Calculated properties

P-42m AgIn5Se8(001) on I-42d CdSnP2(100)
functional: r2SCAN+rVV10
work of separation per unit area: 0.352 J/m2
shortest distance across the interface: 2.66 Å
interfacial dipole shift: 0.100 eV

Au(100) [Fm3̄m]/Na₂PtO₂(010) [Immm] junction, fit 2
functional: r2SCAN+rVV10
remark: this method failed a lab check: work of separation
work of separation per unit area: 1.25 J/m2

SrAs(101̄0) [P6̄2m]/Te(101̄0) [P3₁21] junction
functional: r2SCAN+rVV10
work of separation per unit area: 0.979 J/m2
shortest distance across the interface: 2.68 Å
interfacial dipole shift: -1.90 eV

I4/mmm K2HgO2(001) on I-42d CuAlSe2(110)
functional: r2SCAN+rVV10
work of separation per unit area: 0.199 J/m2
shortest distance across the interface: 3.06 Å
interfacial dipole shift: -1.04 eV

SrSe(100) [Fm3̄m]/RbH(100) [Fm3̄m] junction
functional: r2SCAN+rVV10
work of separation per unit area: 0.246 J/m2
shortest distance across the interface: 2.69 Å
interfacial dipole shift: 1.08 eV

TlCl(100) [Pm3̄m]/ZnO(112̄0) [P6₃mc] junction
functional: r2SCAN+rVV10
work of separation per unit area: 0.466 J/m2
shortest distance across the interface: 2.55 Å
interfacial dipole shift: -0.784 eV

NiGe(101) [Pnma]/Ag₃AsS₃(112̄0) [R3c] junction
functional: r2SCAN+rVV10
remark: this method failed a lab check: work of separation
work of separation per unit area: 1.56 J/m2

Pt(111) [Fm3̄m]/Ni₂B(110) [I4/mcm] junction, fit 2
functional: r2SCAN+rVV10
work of separation per unit area: 4.21 J/m2
shortest distance across the interface: 2.39 Å
contact potential difference Φ(film) − Φ(substrate): 1.12 eV